crystal  symmetry  system  method  remark  result
rock-salt GaTe  Fm-3m, no. 225  Cd on the Ga site, 1 of 16 replaced  r2SCAN  -  DOS within ~0.4 eV of E_F 0.363 states/eV per atom
B5P2AsSb2  C2, no. 5  -  SG4  doubtful  m_e* 0.29 mₑ
HfZrVS6  R3, no. 146  neutral vacant vanadium site, 36-atom host supercell  HSE06+D3(BJ)  -  DOS within ~0.4 eV of E_F 0.127 states/eV per atom; spin polarization P close to the Fermi level -35.51 %; total spin magnetic moment of the cell 1 μ_B; largest on-site spin moment 0.402 μ_B
ScHfIrRh  F-43m  -  r2SCAN  -  DOS within ~0.4 eV of E_F 0.597 states/eV per atom
(10-10) Sc3Pt3CuGe2 surface  P-62m, no. 189  17.0 Å slab  r2SCAN  -  DOS within ~0.2 eV of E_F 0.525 states/eV per atom
Ca2SnO4  Pbam, no. 55  Cu on the Ca site, 1 of 8 replaced  PBEsol+SOC  -  total spin magnetic moment of the cell 0.997 μ_B; largest on-site spin moment 0.566 μ_B; maximum magnitude of the site-projected orbital moment 0.035 μ_B
(100) InGa2Al3P6 surface  C2, no. 5  11.7 Å slab  LDA  -  E_vac − E_CBM 4.51 eV
Sr2Pt3PdAl4  P-4m2, no. 115  neutral vacant Al site (site 1 of 3), 30-atom supercell, referenced to the pure elements  LDA  doubtful: it includes the strain energy of another functional's geometry  formation energy 2.48 eV